Calculated properties

Q: What does DFT (r2SCAN) give for a V_N–2H complex near the Si₃N₄/Si(001) interface (0.3 Å from interface 1 on the amorphous Si₃N₄ side) (remark: one site in one model; the defect moves or rebonds away from this site; not checked against measurements)?
A: The ΔE_pass (molecular H₂ reference, E_F at Si midgap, negative if exothermic) is -2.95 eV.

Q: What does vdW-DF2 give for MoOCl₄ on clean CoSi₂(111) with a Si-Co-Si trilayer termination (molecular adsorption, coverage 0.91 nm⁻²) (remark: not checked against measurements; partly dissociated, with a bond stretched by over 18%; at best metastable, as a reacted form is lower in r2SCAN+rVV10)?
A: The adsorption energy (negative if bound) is -1.68 eV.

Q: What does transition-state theory with Eckart tunneling on r²SCAN-D4//ωB97X-D3(BJ) give for gas-phase protolytic ligand exchange between NbBr₅ and (CH₃)₃CNH₂ forming Nb((CH₃)₃CNH)Br₄ and HBr (remark: the same calculation in ωB97M-V missed its lab check on rates)?
A: The log10 k_HPL at 100 °C (k in cm³/molecule/s) is -20.4, the log10 k_HPL at 200 °C (k in cm³/molecule/s) is -19.4, the log10 k_HPL at 300 °C (k in cm³/molecule/s) is -18.7 and the log10 k_HPL at 400 °C (k in cm³/molecule/s) is -18.2.

Task: estimate the r²SCAN on HSE06 geometries result for a Ti-on-Hf substitution adjacent to a N-on-O substitution (TiHf–NO) in tetragonal HfSiO₄ (I4₁/amd, No. 141) (charge 0, spin 1/2, about Cs symmetry, nucleus: Si with 3 O at 1.62 to 1.63 Å and 1 N at 1.73 Å, 1.73 Å from the atom with the most spin).
Answer: net unpaired spin inside the atomic Voronoi polyhedron 0.011 electrons

Task: estimate the LDA on PBEsol geometries result for Ir₃₅Ta₆₅ with an amorphous structure (generated by melt quenching) (remark: not fully relaxed; a learned potential made the glass).
Answer: electronic density of states at the Fermi energy 0.77 states/(eV atom)

Task: estimate the harmonic transition-state theory on RPBE//rev-vdW-DF2 result for the reaction H2* → 2 H* on Si-terminated Mo3Si(110) precovered with 17.7 H per nm² (lateral cell area: 1.35 nm²) (remark: an adsorbed state may be short-lived; the layer rearranges into a higher form than its reference, and a lower one may exist; the search may have missed a lower arrangement of the layer).
Answer: log₁₀ of the forward rate constant k_f (s⁻¹) at 200 °C 7.7, log₁₀ of the forward rate constant k_f (s⁻¹) at 300 °C 8.6 and log₁₀ of the forward rate constant k_f (s⁻¹) at 400 °C 9.2

Q: What does r²SCAN+rVV10 give for a wurtzite Al₀.₆₇Sc₀.₃₃N(0001) film sandwiched between two W(110) electrodes under short-circuit boundary conditions (8 cation planes thick, ordered alloy with zigzag chains of the rarer cation, bcc W strained to fit the film, abrupt single-domain model, with 1/3 N added for each outermost cation at its top interface, at the bottom electrode) (remark: this method missed its lab check; includes any change in the interface's bonding)?
A: The change in electron barrier height on polarisation reversal (pointing away from the electrode minus towards it) is -0.53 eV and the eff. screening length is -0.021 angstrom.

Q: What does r²SCAN+rVV10 give for the band of the Si-O stretch of OH bonded to Si (mixed with the bend of OH bonded to Si; motion of the slab's own bonds; 8 modes per cell) at the reacting site before the step O-H* + HfI4 → O-HfI3* + HI on α-cristobalite SiO2(101) with 4.9 single silanols per nm² (1.6 nm² cell) (remark: such values missed their lab check in r2SCAN+rVV10)?
A: The intensity-weighted mean harmonic frequency is 919 1/cm and the ω_harm (D in place of H) is 872 1/cm.

Task: estimate the binary-encounter-Bethe (BEB) theory on Hartree-Fock orbitals with an ωB97M-V threshold result for gaseous MnCp(CO)2(PF3) (name: dicarbonyl(cyclopentadienyl)(trifluorophosphine)manganese) (remark: not checked against measurements; its ionization threshold is unsure).
Answer: total electron ionization (EI) cross-section maximum 23.3 Å² and incident electron energy at maximum ionization cross section 95 eV

Task: estimate the DFT (r2SCAN) result for a Si-on-Ga substitution adjacent to a Li-on-Ga substitution (SiGa–LiGa) in β-Ga₂O₃ (C2/m, No. 12) (charge +1, at a 4-fold site of Ga, C1 symmetry, local vibrational mode: the 2nd highest of 3, mainly a stretch of O-Si) (remark: its lab check passed, but had no case like this; may lie within the host's longitudinal optical band).
Answer: harmonic vibrational frequency shift on substituting ³⁰Si for the defect's ²⁸Si -8.7 1/cm and Δω_harm (¹⁶O → ¹⁸O at an O site 1.66 Å from the defect Si) -16.7 1/cm

Task: estimate the HSE06 on r²SCAN geometries result for a Ga atom (bonded to 4 O; 3.61 Å from the defect) at an O vacancy with one H 3.8 Å away (charge -1; as H on metal; the missing O was bonded to 2 Ga and 1 Zn; the metals nearest to the vacant site are Zn at 1.7 Å, Ga at 1.8 Å, Zn at 2.1 Å, Zn at 2.4 Å and Zn at 2.8 Å) in amorphous Ga-Zn oxide (Ga:Zn = 1:2) (remark: such values missed their lab check; a learned potential made the glass; metals trap two of the electrons, and in HSE06 such forms are almost never as stable as charge +1).
Answer: ⁷¹Ga NMR quadrupolar coupling parameter C_Q -12.0 MHz

Q: What does PBEsol at r²SCAN's lattice give for a P-on-Si substitution adjacent to a P-on-C substitution (PSi–PC) in 4H-SiC (4H structure, net charge 0, Cs-symmetric geometry)?
A: The mean separation of the defect's phosphorus atom from 3 neighbouring carbon atoms is 1.813 angstrom.

Task: estimate the PBEsol (partly with r²SCAN force constants) + T-matrix result for a P-on-B substitution (PB) in c-BN (electrically neutral) (remark: not checked against measurements; from a small supercell, whose images affect the defect strongly).
Answer: f_res,min from the phonon scattering phase shifts, sharp or broad resonance 8.0 THz

Task: estimate the DFT (PBEsol) result for HfO₂:(La,P) in the polar Pca2₁ phase, on 3.12% and 3.12% of cation sites respectively (fully relaxed Hf₃₀LaPO₆₄ supercell, one special quasi-random structure).
Answer: orientationally averaged static dielectric constant, clamped cell 23.5, static dielectric constant along the long a axis at fixed strain 20.4, static dielectric constant along b at fixed strain 25.7 and static dielectric constant along the polar c axis at fixed strain 24.5

Q: What does spin-polarized r²SCAN+rVV10 on geometries relaxed without spin give for the IrO₂/o-Hf₀.₅Zr₀.₅O₂/IrO₂ stack in short circuit ((001)-oriented Pca2_1 film, O-terminated (100) electrodes) (8 cation planes thick, ordered alloy, rutile IrO2 strained to fit the film, abrupt single-domain model, polarization counted from cubic fluorite, with 1/2 O removed for each outermost cation at its top interface) (remark: not checked against measurements; an electrode reconstructed)?
A: The ΔE (P_up state minus P_down state) is 0.26 J m-2.

Q: What does RPBE give for V at the Σ11 (113)[11̄0] symmetric tilt grain boundary of fcc Rh (solute coverage of one atom per 0.84 nm²) (remark: the same calculation in r2SCAN missed its lab check)?
A: The minimum segregation energy over all sites, relative to a substitutional site in bulk Rh (negative if bound) is -0.04 eV.

Q: What does HSE06 ΔSCF on r²SCAN+rVV10 geometries give for a C atom (bonded to 2 O and C) of intact adsorbed EtCOOH on OH-terminated anatase TiO₂(001) (4.7 terminal OH nm⁻²) (adsorbate coverage of 0.78 per nm²) (remark: the real surface's full reconstruction is left out; less sure, as electrons probably drifted into a level that the hole pulls down)?
A: The BE(C 1s) relative to E_vac of the surface prior to adsorption (single-line experimental calibration) is 295.02 eV.

Task: estimate the LAK on r²SCAN geometries result for an O atom (bonded to 3 Ga; 3.09 Å from the defect) at an O vacancy (charge 0; the missing O was bonded to 2 In and 2 Ga; nearest metals Ga at 1.6 Å, Ga at 1.7 Å, In at 2.6 Å, In at 2.8 Å and Ga at 3.4 Å) in amorphous In-Ga-O with In:Ga = 2:1 (remark: such values missed their lab check; a learned potential made the glass; includes a lasting rearrangement of the glass).
Answer: NQCC C_Q for ¹⁷O 6.20 MHz

Q: What does binary-encounter-Bethe (BEB) theory on G0W0 levels//ωB97X-D3(BJ) give for gaseous WF3 (name: tungsten trifluoride) (remark: not checked against measurements; a ground state's spin is unsure)?
A: The total electron ionization (EI) cross-section maximum is 8.54 Å² and the incident electron energy at maximum ionization cross section is 100 eV.

Q: What does DFT (r2SCAN) give for vacancy-compensated Pr-doped Pca2₁ ZrO₂, Pr on 12.5% of cation sites and vacancies on 3.12% of O sites (fully relaxed Zr₂₈Pr₄O₆₂ supercell, one special quasi-random structure) (remark: not checked against measurements; the polar phase is strongly distorted)?
A: The a-axis length is 5.283 angstrom, the unit-cell dimension along the b axis is 5.145 angstrom and the c-axis lattice parameter is 5.194 angstrom.

Q: What does DFT (r2SCAN) give for Be on Ga's site in zinc-blende GaSb (F-43m) (charge -1, Td symmetry, local vibrational mode: the only one, 3-fold degenerate)?
A: The fractional contribution of the defect's beryllium atom to the kinetic energy of the mode is 0.96.

Q: What does RPBE give for diffusion of the pair of substitutional Cl and a vacancy on Ru sites along the Σ5 (310)[001] symmetric tilt grain boundary in CsCl-type RuAl (remark: not checked against measurements)?
A: The activation energy for migration along [001] is 1.40 eV.

Q: What does TASK give for one Si atom replacing C in the vicinity of the SiO₂/4H-SiC(112̄0) interface (on the 4H-SiC side, 0.5 Å from interface 1, site with 4 Si nearest neighbors) (remark: one site in one model; includes a wider rearrangement of the stack; involves a charge that breaks a bond of the interface's own; the same calculation in HSE06 missed its lab check)?
A: The thermodynamic charge-state transition energy (0/-2) measured from the valence band top of 4H-SiC is 2.30 eV.

Task: estimate the r²SCAN molecular dynamics result for the recoil ejection of O from the surface of bare (1̄11)-oriented monoclinic ZrO₂ surface (13.18 eV recoil of the topmost O atom (2 O-Zr bonds to the surface) at 25° to the outward normal, random open azimuth, 1.33 nm² supercell, 0 K, one trajectory).
Answer: perpendicular kinetic energy E_⊥ of O at 58.09 fs 0.92 eV